{"formula": "cubic BaSrAuAs", "sg": "F-43m", "xc": "PBEsol", "remark": "doubtful", "average high-frequency dielectric constant": 22.21, "orientationally averaged refractive index in the long-wavelength limit": 4.713}